Computed values

- Ta₂GaAl(110) surface (Pmmm), slab thickness = 7.0 Å: GGA-PBEsol DOS near E_F (about ±0.2 eV) 0.572 states/eV per atom
- Pt2Mo-type VNi₂(001) surface (Immm), slab thickness = 11.1 Å: DFT-LDA DOS near E_F (about ±0.2 eV) 1.161 states/eV per atom
- Cd₂NF (R-3m): AM05 DOS near E_F (about ±0.2 eV) 0.153 states/eV per atom, Fermi-surface average of v_F 2.266 10⁵ m/s, isotropic shear modulus μ (Hill approximation) 32.74 GPa, modulus of elasticity (Hill average) 88.30 GPa, c11 163.5 GPa, c12 81.46 GPa
- PtInGa(110) surface (F-43m), slab thickness = 8.7 Å: GGA-PBEsol DOS near E_F (about ±0.2 eV) 0.397 states/eV per atom
- IrNiSi₂, thin (010)-oriented layer, thickness: approx. 12 Å, indexing: ordered cell, substitution: Pt for outermost Ir: GGA-PBE DOS near E_F (about ±0.2 eV) 0.425 states/eV per atom
- NdRh₂Si₂(100) surface (I4/mmm), slab thickness = 8.0 Å: GGA-PBE DOS near E_F (about ±0.2 eV) 0.531 states/eV per atom
- rock-salt ZrN (Fm-3m), (001) surface, 6.9 Å film: GGA-PBE DOS near E_F (about ±0.2 eV) 0.330 states/eV per atom
- D03 Mn₃Ga(110) surface, slab thickness = 4.0 Å: GGA-PBEsol (remark: not the ground state; doubtful) DOS near E_F (about ±0.2 eV) 0.942 states/eV per atom, spin polarisation near the Fermi level 2.15 %, largest local magnetic moment (spin contribution) 2.127 Bohr magnetons
- HfTiC(11-20) surface (R3m), slab thickness = 6.3 Å: vdW-DF-C09 DOS near E_F (about ±0.2 eV) 0.940 states/eV per atom
- alpha-MoSi2 (I4/mmm), (001) surface, 15.7 Å film: GGA-PBEsol (remark: doubtful) DOS near E_F (about ±0.2 eV) 0.258 states/eV per atom
- L12 Fe₃Ni: GGA-PBEsol DOS near E_F (about ±0.2 eV) 1.416 states/eV per atom, Fermi-surface average of v_F 2.594 10⁵ m/s, spin polarisation near the Fermi level 16.14 %, largest local magnetic moment (spin contribution) 1.814 Bohr magnetons
- rock-salt titanium(III) nitride: GGA-PBE DOS near E_F (about ±0.2 eV) 0.424 states/eV per atom, Fermi-surface average of v_F 7.044 10⁵ m/s
- HfZr(11-20) surface (P-6m2), slab thickness = 11.1 Å: GGA-PBEsol DOS near E_F (about ±0.2 eV) 1.002 states/eV per atom
- InPb₄Te₅(110) surface (I4/mmm), slab thickness = 9.6 Å: GGA-PBE DOS near E_F (about ±0.2 eV) 0.213 states/eV per atom
- MoGeSi (I4mm): GGA-PBE DOS near E_F (about ±0.2 eV) 0.112 states/eV per atom
- ε-copper(I) antimonide(100) surface, slab thickness = 6.4 Å: r²SCAN DOS near E_F (about ±0.2 eV) 0.237 states/eV per atom
- CoCu, thin (11-20)-oriented layer, t ≈ 7 Å, outermost Co atoms replaced with Al: GGA-PBE DOS near E_F (about ±0.2 eV) 0.811 states/eV per atom, spin polarisation near the Fermi level -35.92 %, largest local magnetic moment (spin contribution) 1.382 Bohr magnetons
- TiNbC2 (R-3m), (11-20) surface, 9.3 Å film: r²SCAN DOS near E_F (about ±0.2 eV) 0.352 states/eV per atom
- InTe (Fm-3m): r²SCAN DOS near E_F (about ±0.2 eV) 0.483 states/eV per atom
- GaSbP₆(11-20) surface (R3m), slab thickness = 14.5 Å: GGA-PBEsol DOS near E_F (about ±0.2 eV) 0.190 states/eV per atom
- TiFe, thin (110)-oriented layer, t ≈ 12 Å, outermost Fe atoms replaced with Cr: WC DOS near E_F (about ±0.2 eV) 0.805 states/eV per atom
- Mo₂Cr(110) surface (I4/mmm), slab thickness = 10.9 Å: rVV10 (remark: doubtful) DOS near E_F (about ±0.2 eV) 0.899 states/eV per atom
- C40 niobium disilicide (P6₂22): DFT-LDA DOS near E_F (about ±0.2 eV) 0.393 states/eV per atom
- HfTiN₂(110) surface (P4/mmm), slab thickness = 8.8 Å: GGA-PBEsol DOS near E_F (about ±0.2 eV) 0.505 states/eV per atom